Calculated properties

Within PBE+U, monoclinic NaFeV2O7 (space group P2/c) is found to have a calculated gap between occupied and unoccupied bands at the sampled k-points (may overestimate the band gap, reported as 0 below 0.1 eV) of 2.21 eV.

Within r²SCAN, trigonal BaBe2V2O8 (space group P-3m1) is found to have a calculated gap between occupied and unoccupied bands at the sampled k-points (may overestimate the band gap, reported as 0 below 0.1 eV) of 3.41 eV.

Within PBE+U, Cs3Mn2ZnF9 (space group P63/mmc) is found to have a calculated gap between occupied and unoccupied bands at the sampled k-points (may overestimate the band gap, reported as 0 below 0.1 eV) of 3.78 eV.

Gd2Pt2In (space group Pbam) was studied in PBE+U, where its calculated gap between occupied and unoccupied bands at the sampled k-points (may overestimate the band gap, reported as 0 below 0.1 eV) equals 0.00 eV.

Within PBE, tetragonal La4NiCu2Bi8 (space group I-42m) is found to have a calculated gap between occupied and unoccupied bands at the sampled k-points (may overestimate the band gap, reported as 0 below 0.1 eV) of 0.00 eV.

Within r²SCAN, orthorhombic LiMnCO4 (space group Pnma) is found to have a calculated gap between occupied and unoccupied bands at the sampled k-points (may overestimate the band gap, reported as 0 below 0.1 eV) of 1.17 eV.

orthorhombic BaFeSiO4 (space group Pnma) was studied in r²SCAN, where its calculated gap between occupied and unoccupied bands at the sampled k-points (may overestimate the band gap, reported as 0 below 0.1 eV) equals 1.22 eV.

Within r²SCAN, hexagonal KNaCrF6 (space group P63mc) is found to have a calculated gap between occupied and unoccupied bands at the sampled k-points (may overestimate the band gap, reported as 0 below 0.1 eV) of 0.69 eV.